DFT results

PBEsol on HSE06 geometries run on InP, Ga atom occupying a P lattice site (Ga_P), charge -1, spin 1/2, about C1 symmetry, nucleus: In with 1 Ga at 2.53 Å and 3 P at 2.57 to 2.61 Å, 2.53 Å from the atom with the most spin (remark: the isotropic part lacks core polarization) finished: isotropic part of the ¹¹⁵In hyperfine interaction = 60.9 MHz, anisotropic ¹¹⁵In hyperfine interaction constant b (A∥ = a + 2b) = 11.4 MHz